Simulation summary

bare Cu(111), ordered monolayer of the phosphonic acid C8H19O3P (R-PO(OH)2 → RPO3H* + ½ H2, R = octyl), 4.55 molecules per nm², 1 per cell by rev-vdW-DF2 (remark: not checked against measurements) → average reaction energy per adsorbate (uncoated surface and gas as reference, negative = favourable) -1.93 eV, areal reaction energy ΔE/A (uncoated surface and gas as reference, ΔE < 0 favorable) -8.8 eV/nm², surface work function prior to functionalisation 5.06 eV
bare W(110) substrate, ordered monolayer of the phosphonic acid C6H7O3P (R-PO(OH)2 → RPO3* + H2, R = phenyl), 4.04 molecules/nm², 2 per cell by r2SCAN+rVV10 on rev-vdW-DF2 geometries (remark: not checked against measurements) → average reaction energy per adsorbate (uncoated surface and gas as reference, negative = favourable) -3.96 eV, surface work function prior to functionalisation 5.02 eV
bare α-Al2O3(0001), ordered monolayer of the carboxylic acid C13H23F3O2 (R-COOH → RCOO* + H*, R = 12,12,12-trifluorododecyl, H* on a surface anion), 3.41 molecules per nm², 2 per cell by BEEF-vdW on rev-vdW-DF2 geometries (remark: not checked against measurements) → average reaction energy per adsorbate (uncoated surface and gas as reference, negative = favourable) -3.11 eV
bare monoclinic WO3(001) substrate, ordered monolayer of the thiol C6H6S (R-SH → RS* + H*, R = phenyl, H* on a surface anion), 1.84 molecules/nm², 1 per cell by rev-vdW-DF2 (remark: not checked against measurements; protons moved, so the layer isn't quite the equation's product) → average reaction energy per adsorbate (uncoated surface and gas as reference, negative = favourable) -1.05 eV, areal reaction energy ΔE/A (uncoated surface and gas as reference, ΔE < 0 favorable) -1.9 eV/nm²
bare monoclinic HfO2(-111), ordered monolayer of the thiol C12H10S (R-SH → RS* + H*, R = biphenyl-4-yl, H* on a surface anion), 2.29 molecules per nm², 1 per cell by r2SCAN+rVV10 on rev-vdW-DF2 geometries (remark: not checked against measurements) → average reaction energy per adsorbate (uncoated surface and gas as reference, negative = favourable) -2.63 eV